crystal, space group, method, result
Np2OF8, Immm, r2SCAN+rVV10, mean Bader basin volume (Np) 15.0 Å³; mean Bader basin volume (O) 15.7 Å³; mean Bader basin volume (F) 15.3 Å³
SnPuBr₅, P1̄, r2SCAN+rVV10, mean Bader basin volume (Pu) 21.2 Å³; mean Bader basin volume (Sn) 24.4 Å³; mean Bader basin volume (Br) 35.9 Å³
CuLa₃Ge₃, Imm2, DFT (r2SCAN), mean Bader basin volume (La) 25.1 Å³; mean Bader basin volume (Cu) 18.4 Å³; mean Bader basin volume (Ge) 27.2 Å³
Fe2GaAl, P4/mmm, DFT (r2SCAN), mean Bader basin volume (Fe) 13.9 Å³; mean Bader basin volume (Ga) 14.8 Å³; mean Bader basin volume (Al) 8.6 Å³
Pt₅NiSb, P4/mmm, DFT (r2SCAN), mean Bader basin volume (Ni) 10.1 Å³; mean Bader basin volume (Pt) 17.7 Å³; mean Bader basin volume (Sb) 16.8 Å³
NpPa₃Li₄Se₈, R3̄m, DFT (r2SCAN), mean Bader basin volume (Li) 4.0 Å³; mean Bader basin volume (Pa) 22.5 Å³; mean Bader basin volume (Np) 21.9 Å³; mean Bader basin volume (Se) 34.2 Å³
Np₂LaNa₃Te₆, C2/m, r2SCAN+rVV10, mean Bader basin volume (Na) 10.2 Å³; mean Bader basin volume (La) 23.4 Å³; mean Bader basin volume (Np) 23.9 Å³; mean Bader basin volume (Te) 49.4 Å³
LaCu2PuO2Se2, P4mm, DFT (r2SCAN), mean Bader basin volume (La) 19.1 Å³; mean Bader basin volume (Cu) 13.5 Å³; mean Bader basin volume (Pu) 19.1 Å³; mean Bader basin volume (O) 12.5 Å³; mean Bader basin volume (Se) 25.5 Å³